Simulation summary

r2SCAN+rVV10 gives NaSbH₂Cl₈ (C2/m, No. 12) a mean energy of the filled chlorine 3p states measured from the valence band edge of -1.50 eV.
r2SCAN+rVV10 gives BaCaRhGa (R3m) a wavelength of the reflectance dip of 570 nm and a dip reflectance of 46 %.
r2SCAN predicts that SrSbO2I (Cmcm) has a VB1–VB2 splitting of 0.88 eV.
r2SCAN predicts that NbP (P-6m2) has a ρλ product along the least favorable axis of 54.2 ×10⁻¹⁶ Ω m².
r2SCAN+U gives YBi₂NiO₆ (R3, No. 146) a mean local plus induced spin moment per Ni atom of 3 μB.
r2SCAN gives Ag₄Ru₆O₁₉ (I23, No. 197) an E_form of -0.7 eV per atom.
r2SCAN gives Ca3Tb2PuN6 (C2/m) an effective density of states at the valence band edge at 300 K of 2.7e+19 per cm³, a separation of the two highest valence bands in the VBM spin channel of 0.77 eV and a ΔE to VB top of opposite spin of 1.06 eV.
r2SCAN gives RhPt₃Ga₂ (Pmc2₁, No. 26) an E_form of -0.6 eV per atom.
r2SCAN predicts that Y₂AuSn (P2₁/m, No. 11) has a Sn 5p electron count per atom (filled states) of 3.4 and a mean energy of the filled tin 5p states measured from the Fermi level of -2.22 eV.
r2SCAN gives CaMg9Au3 (C2/m) a real dielectric function ε_1(633 nm) of -17 and an ε″(633 nm) of 13.
HSE06 gives La₂SiN₃ (Cmce, No. 64) a theoretical E_g of 0.0 eV.
r2SCAN+rVV10 predicts that Sr6Sn2ON (Fm-3m) has a PDOS(E_F) of strontium 4d orbitals per eV per atom of Sr of 0.33, a PDOS(E_F) of tin 5s orbitals per eV per atom of Sn of 0.005, a PDOS(E_F) of tin 5p orbitals per eV per atom of Sn of 1.39, a PDOS(E_F) of oxygen 2p orbitals per eV per atom of O of 0.024 and a PDOS(E_F) of nitrogen 2p orbitals per eV per atom of N of 0.077.
r2SCAN gives La₂Pd₃Si₃ (Pmmn, No. 59) (remark: metallic, and in good metals electrons carry most of the heat) a K/μ of 2.61, a longitudinal wave speed c_L of 4.92 km/s, a transverse speed of sound of 2.48 km/s, an average elastic wave velocity v_m of 2.78 km/s, a θ_Debye of 306 K and a minimum lattice thermal conductivity of 0.75 W/(m·K).
r2SCAN predicts that the 121Sb Mössbauer spectrum of IrBiSb (P2₁/c, No. 14) has a Sb IS vs. InSb of 0.29 mm/s, a nuclear quadrupole coupling constant of antimony of 7.68 mm/s, an electric field gradient V_zz at Sb of -17.5 ×10²¹ V/m² and an EFG asymmetry (Sb) of 0.51.
r2SCAN+rVV10 predicts that EuBrCl (Pnma, No. 62) has a mean Bader atomic volume of europium of 19.9 Å³, a mean Bader atomic volume of bromine of 33.0 Å³ and a mean Bader atomic volume of chlorine of 25.7 Å³.
r2SCAN predicts that VRh₂ (Pnma, No. 62) has an ε_2 at 0.5 eV excluding the intraband (Drude) term of 85, an ε_2 at 0.75 eV excluding the intraband (Drude) term of 53, an ε_2 at 1 eV excluding the intraband (Drude) term of 44, an ε_2 at 1.25 eV excluding the intraband (Drude) term of 39, an ε_2 at 1.5 eV excluding the intraband (Drude) term of 42 and an ε_2 at 2 eV excluding the intraband (Drude) term of 45.
r2SCAN gives BaPdGaSn (R3m, No. 160) a Ga 4p electron count per atom (filled states) of 2.4, a mean energy of the filled gallium 4p states measured from the Fermi level of -2.47 eV, a Sn 5s electron count per atom (filled states) of 1.5, a mean energy of the filled tin 5s states measured from the Fermi level of -7.04 eV, a Sn 5p electron count per atom (filled states) of 2.9 and a mean energy of the filled tin 5p states measured from the Fermi level of -2.36 eV.
r2SCAN gives WPd4Pt (P2/m) a reflectivity at 450 nm of 67 %, a reflectivity at 550 nm of 67 %, a reflectivity at 633 nm of 68 % and a reflectivity at 650 nm of 68 %.
r2SCAN gives Ca₂AgZn₃ (Cm, No. 8) a C44 of 20.8 GPa, a C55 of 21.9 GPa, a C66 of 22.5 GPa, a C15 of -2.0 GPa, a C25 of 9.8 GPa and a C35 of -2.2 GPa.
r2SCAN gives ScGa₅ (Cmmm, No. 65) a volume-specific absorption cross-section σ_abs/V of a small sphere in H₂O (400–700 nm) of 7.0 μm²/μm³ and a volume-specific absorption cross-section σ_abs/V of a small sphere in H₂O (700–1350 nm) of 2.1 μm²/μm³.
r2SCAN gives Ca2CuAuAs2 (P-6m2) a PDOS(E_F) of calcium 3d orbitals per eV per atom of Ca of 0.024, a PDOS(E_F) of copper 3d orbitals per eV per atom of Cu of 0.004, a PDOS(E_F) of gold 5d orbitals per eV per atom of Au of 0.010, a PDOS(E_F) of arsenic 4s orbitals per eV per atom of As of 0.001 and a PDOS(E_F) of arsenic 4p orbitals per eV per atom of As of 0.021.
r2SCAN predicts that FeAu₅ (C2/m, No. 12) has a cell volume per atom of 17 A^3/atom.
r2SCAN predicts that LaInGa2 (P4/mmm) has a real dielectric function ε_1(633 nm) of -21 and an ε″(633 nm) of 26.
r2SCAN gives Sc₆AuBi₂ (P-62m, No. 189) a gold site moment of 0.09 μB and a bismuth site moment of -0.05 μB.
r2SCAN gives AgAu₄Zn₈ (Pmm2, No. 25) a real dielectric function ε_1(633 nm) of -17 and an ε″(633 nm) of 20.
r2SCAN predicts that Cu2Mn3TiS8 (R-3m) has an ω_p of 1.77 eV, an RMS Fermi velocity of 2.26 ×10⁵ m/s, a figure of merit ρ_0λ of 39.3 ×10⁻¹⁶ Ω m², a minimum plasma frequency of 1.66 eV, a largest principal plasma frequency of 1.97 eV and a resistivity scaling figure of merit ρλ for the best axis of 30.9 ×10⁻¹⁶ Ω m².
r2SCAN predicts that Y2Ni2Sn (P4/mbm) has an ω_p of 3.89 eV, an RMS Fermi velocity of 4.72 ×10⁵ m/s, a figure of merit ρ_0λ of 16.5 ×10⁻¹⁶ Ω m², a minimum plasma frequency of 3.02 eV, a largest principal plasma frequency of 5.21 eV and a resistivity scaling figure of merit ρλ for the best axis of 10.4 ×10⁻¹⁶ Ω m².
r2SCAN predicts that Sc8RuGa2 (C2/m) has a Sc–Ru nearest-neighbor distance of 2.58 angstrom and a Sc–Ga nearest-neighbor distance of 2.80 angstrom.
r2SCAN gives LaFeBN (P4/nmm, No. 129) an absolute value of eQV_zz/h at the nitrogen nucleus of 0.166 MHz and a frequency of the uppermost N NQR line of 0.124 MHz.
r2SCAN gives LaPdSi₂ (Cmcm, No. 63) an absolute value of eQV_zz/h at the palladium nucleus of 39.6 MHz and a frequency of the uppermost Pd NQR line of 11.2 MHz.
r2SCAN+U gives stibivanite (VSb₂O₅) (C2/c, No. 15) a theoretical slope of the minimum direct gap vs. ln(V/V_0) of 1.25 eV, a d ln μ/d ln V of the magnetic moment μ of 0.10 and a bulk modulus of elasticity of 22.1 GPa.
r2SCAN predicts that ScO (R-3m) has an ε_2 at 3 eV excluding the intraband (Drude) term of 2.6 and an ε_2 at 5 eV excluding the intraband (Drude) term of 2.0.